DFT-r2SCAN run on (100)-oriented ε-AuSn2 surface, Sn-terminated, with Sn and Au beneath finished: surface energy = 0.65 J/m²
r2SCAN with HSE06 band edges run on low-temperature monoclinic bismuth(III) phosphate, Sn-on-Bi substitution, at the allowed chemical potentials that minimize its formation energy finished: formation energy with Fermi level in mid gap = 1.14 eV
DFT-r2SCAN run on Ti8CN4 (R-3m), (10-11) surface, ending in half a plane of N over 4 Ti finished: surface energy = 2.85 J/m²
DFT-r2SCAN run on (100)-oriented β-NaFeO2-type magnesium tin nitride surface, MgSnN2-terminated, with MgSnN2 beneath finished: surface energy = 1.79 J/m²
r2SCAN+rVV10 run on NbSeS (R3m) finished: net magnetic moment = 0.00 μB per atom
DFT-r2SCAN run on (001)-oriented LiCaSi2 surface (Pnma), Si-terminated, with Ca beneath finished: surface energy = 0.79 J/m²
DFT-r2SCAN run on (001)-oriented Ca5In2N4 surface (Cmce), In-terminated, with Ca beneath finished: work function = 3.92 eV
DFT-r2SCAN run on Mo0.5Mn0.5B (Cmcm), random solid solution finished: mixing energy = 35.6 meV/atom, interaction parameter = 0.284 eV per shared site, net spin moment = 0.67 μB/atom, density = 7.46 g/cm³, volume above Vegard's law = 3.4 %
DFT-HSE06 run on Cu3VTe3S (R3m), (02-21) surface, ending in V over TeS, from the bulk band edges finished: ionization potential = 4.13 eV
r2SCAN with HSE06 band edges run on Al2MoO6 (P42/mnm), antisite Mo on the Al sublattice, at the allowed chemical potentials that minimize its formation energy (remark: further charges may be stable; Its formation energy is below zero at every Fermi level, so either the crystal takes up this defect in bulk, or a competing phase that would limit it isn't listed) finished: formation energy with Fermi level in mid gap = -2.49 eV
DFT-r2SCAN run on (110)-oriented Na6(PO4)2·H2O surface (C2/c), terminated by a half-occupied layer of O, with a half-occupied layer of O and H beneath finished: filled surface states above valence top = 1.35 eV, empty surface states below conduction bottom = 0.38 eV, tensile surface stress averaged over directions = -0.1 N/m
DFT-HSE06 run on MgHgTe2 (I-42d), La on Hg's site finished: transition level above valence band (+1/0) = 1.62 eV, transition level below conduction band (+1/0) = 0.01 eV
r2SCAN with HSE06 band edges run on CsTaB2O6 (Pmn21) (remark: only lower bounds) finished: p type limit above valence band = 1.58 eV, n type limit below conduction band = 0.21 eV
DFT-r2SCAN run on (10-10)-oriented La2Pd4InGa surface (P-3m1), terminated by a half-occupied layer of InGa, with LaPd2 beneath finished: work function = 3.70 eV
DFT-r2SCAN run on (010)-oriented NaHgPO4 surface (Cmcm), terminated by a half-occupied layer of O, with Hg beneath finished: tensile surface stress averaged over directions = 1.2 N/m
DFT-HSE06 run on gamma-elemental boron, Li interstitial finished: transition level above valence band (+1/0) = 2.17 eV, transition level below conduction band (+1/0) = 0.04 eV
DFT-r2SCAN run on Ba2VN3 (Cmce), neutral Ba vacancy, at (0, 0.06, 0.15), Wyckoff 8f, μ_Ba at the Ba-rich limit finished: unrelaxed formation energy = 6.32 eV
DFT-r2SCAN run on Sc4Pt3Cu (R-3m), neutral Pt vacancy, Wyckoff position 3a at (0, 0, 0), Pt-rich limit finished: unrelaxed formation energy = 2.48 eV, change of net moment = 0.0 μB
DFT-HSE06 run on ordered CdSe0.25S0.75 (Pmn21), N-on-S substitution, 2a site at (0, 0.83, 0.11) finished: transition level above valence band (0/-1) = 0.57 eV, transition level below conduction band (0/-1) = 1.47 eV
r2SCAN with HSE06 band edges run on Al2CS (P-4m2), S on C's site, in the growth that favours it most (remark: further charges may be stable; Its formation energy is below zero at every Fermi level, so either the crystal takes up this defect in bulk, or a competing phase that would limit it isn't listed) finished: formation energy with Fermi level at valence band top (charge +2) = -2.81 eV, formation energy with Fermi level at valence band top (charge +1) = -1.78 eV, formation energy with Fermi level at valence band top (charge 0) = -0.63 eV
r2SCAN with HSE06 band edges run on NaSi (C2/c), interstitial H, in the growth that favours it most (remark: further charges may be stable) finished: formation energy with Fermi level at valence band top (charge +1) = 0.29 eV, formation energy with Fermi level at valence band top (charge 0) = 1.36 eV, formation energy with Fermi level at valence band top (charge -1) = 2.36 eV
r2SCAN with HSE06 band edges run on tetragonal germanium oxide, C-on-O substitution (remark: further charges may be stable) finished: transition level above valence band (0/-1) = 2.20 eV, transition level below conduction band (0/-1) = 1.53 eV
DFT-r2SCAN run on (110)-oriented LaNiBi surface (F-43m), LaNiBi-terminated, with LaNiBi beneath, from the bulk band edges finished: electron affinity = 2.97 eV
DFT-r2SCAN run on Zr5Pb3S (P63/mcm), dilute N solute on S's site (remark: with a chemical potential of -3.92 eV for the replaced atom) finished: heat of solution from its element = -3.43 eV